Calculated properties

zinc-blende gallium phosphide in #216, substitutional aluminum impurity at the gallium site, neutral charge state, defect density 1×10²⁰ cm⁻³; PBEsol (partly with r2SCAN force constants) + T-matrix and Boltzmann transport (remark: the same calculation in r2SCAN missed its lab check); mean phonon-defect scattering rate τ⁻¹ at 0.5 THz from the mass perturbation V$_{M}$ alone: 0.0041 ns⁻¹; mean phonon-defect scattering rate τ⁻¹ at 1 THz from the mass perturbation V$_{M}$ alone: 0.070 ns⁻¹; mean phonon-defect scattering rate τ⁻¹ at 1.5 THz from the mass perturbation V$_{M}$ alone: 0.40 ns⁻¹; mean phonon-defect scattering rate τ⁻¹ at 2 THz from the mass perturbation V$_{M}$ alone: 1.7 ns⁻¹; mean phonon-defect scattering rate τ⁻¹ at 3 THz from the mass perturbation V$_{M}$ alone: 21 ns⁻¹